r2SCAN+D3(BJ) gives the (110) surface of LiI in Fm-3m (8.5 Å film) a computed bandgap energy of 4.50 eV. Experiment gives bulk LiI (rock salt, Fm-3m) a band gap of 6.1 eV (mostly low-temperature values).
PBE0 predicts that SnPbSe2 in P4/mmm, #123 (remark: doubtful: it includes the strain energy of another functional's geometry) has an enthalpy of mixing ΔH_mix from the Fm-3m end members PbSe and SnSe of 12.52 meV per atom.
LDA predicts that PtCu(100) in C2/m, #12 (14.6-Å-thick slab) has a DOS within ~0.2 eV of EF of 0.837 states/eV per atom.
r2SCAN predicts that a neutral Cu interstitial in PtCuAl4 in R-3m (24-atom cell) has a DOS within ~0.4 eV of EF of 0.308 states/eV per atom.
PBEsol+D3(BJ) gives a neutral Cl vacancy defect in rock-salt lithium chloride (supercell of 32 atoms) a total spin magnetic moment of the cell of 1 Bohr magnetons and a largest on-site spin moment of 0.023 Bohr magnetons.
r2SCAN predicts that a Sn-for-Al substitution (next to 8 Al, 3 Mo and 1 Ti) in TiMoAl6 in C2/m, #12 (sublattice concentration 1/18) has a lattice constant a of 9.282 Å, a cell length b of 3.819 Å, a cell parameter along the c axis of 7.651 Å, a ⟨dNN⟩ (dopant site, 12-fold coordination) of 2.862 Å and an atomic volume change ΔΩ/Ω0 of 2.066 %.
PBEsol+D3(BJ) gives a neutral Sb-on-P antisite in In4PAs2Sb in Pmm2 (32-atom cell) a computed occupied-unoccupied gap of 0.029 eV.
PBE predicts that an As-for-Ge substitution (next to 3 Ag and 6 Sc) in ScAgGe in P-62m, #189 (sublattice concentration 1/9) has a DOS within ~0.4 eV of EF of 0.283 states/eV per atom.